4H-SiC (P6_3mc, #186), O_i, 4H polytype, charge -2, atom: Si with 1 O at 1.77 Å and 4 C at 1.95 to 1.98 Å, 1.8 Å from the defect
functional: r²SCAN ΔSCF
remark: such values missed their lab check; the frozen core may make Si's shifts 10 to 20% too large
Si 2p binding energy shift with respect to the corresponding site in the pristine bulk: -0.81 eV
Si 2p XPS chemical shift vs. the mean of all silicon sites in the defect-free crystal: -0.79 eV
Si 2p initial-state CLS vs. the equivalent site in defect-free bulk: -0.75 eV
core-hole screening component of the silicon 2p XPS chemical shift vs. the same crystallographic site in the defect-free crystal: -0.06 eV

cubic C1 Ti1 (Fm-3m, #225), V_Ti⁰, defect reconstructed by off-site displacement of host C, elemental reference state for the missing Ti
functional: RPBE on rescaled r²SCAN geometries
remark: not checked against measurements
E_f: 5.32 eV

amorphous In-Ga oxide (In:Ga = 1:1), In atom (bonded to 4 O and 1 H; to 5 O without the defect; 1.92 Å from the defect) at interstitial H (charge -1; as H on metal; nearest metals Ga at 1.5 Å, In at 1.9 Å, In at 3.1 Å, Ga at 3.2 Å and Ga at 3.2 Å)
functional: r²SCAN
remark: such values missed their lab check, which had only other elements; a learned potential made the glass; usually not the lowest form at this charge
¹¹⁵In nuclear quadrupole coupling constant (C_Q): -201 MHz
quadrupolar asymmetry: 0.17

reaction AlH(N(CH3)2)* → Al(N(CH3)2)* + H* on Al-terminated Al3Ti(110)
functional: r²SCAN+rVV10//rev-vdW-DF2
remark: the same calculation in rev-vdW-DF2 missed its lab check
activation energy (E_a) relative to the adsorbed reactant state: 0.82 eV

rearranged bare (010) surface of β-Ga2O3 after fluorine replaces 5.1 oxygen atoms per square nanometer in a ratio of 2 F to one O, 1.37 nm² supercell
functional: r²SCAN+rVV10
remark: a rebuilt layer, which a real surface needn't reach
mean Bader charge of added F bonded to 2 Ga: -0.74 e
average F–Ga distance for added F with 2 bonded Ga neighbours: 1.904 Å

the gas-phase dissociation CoCl2(AsH3) → CoCl2 + AsH3
functional: CCSD(T)//ωB97X-D3(BJ)
remark: not checked against measurements
BDE at 0 K: 0.52 eV

interstitial oxygen near the interface between amorphous Al2O3 and the underlying amorphous InGaZnO4, 5.3 Å into the amorphous InGaZnO4 from interface 2, bonded to 1 Ga + 1 O + 1 Zn at charge +2, bonded to 1 Ga + 2 In at charge -2, Fermi level at the VBM of amorphous InGaZnO4, against O2 molecules
functional: HISS
remark: one site in one model; not checked against measurements
defect formation energy in charge state +1: -0.77 eV
defect formation energy in charge state 0: 1.08 eV
defect formation energy in charge state -1: 3.89 eV

hydroxylated monoclinic HfO2(-111) surface (2.3 terminal OH/nm², 2.3 bridging OH/nm²), C atom (bonded to 3 H and C; one of 3 alike) of intact adsorbed GaEt3, coverage 0.76 × 10¹⁴ cm⁻²
functional: r²SCAN ΔSCF on r²SCAN+rVV10 geometries
remark: not checked against measurements
C 1s binding energy shift relative to C bonded to 3 H and C in gas-phase GaEt3: -0.88 eV
initial-state part of the C 1s shift (relative to C bonded to 3 H and C in gaseous GaEt3): 0.24 eV
final-state (screening) part of the C 1s shift (relative to C bonded to 3 H and C in gaseous GaEt3): -1.12 eV